Simulation summary

crystal & space group & case & theory & theoretical smallest direct gap [eV] \\
\hline
Bi2O2Se & C2/c & (100) surface, 12.4 Å film & HISS+SOC & 2.269 \\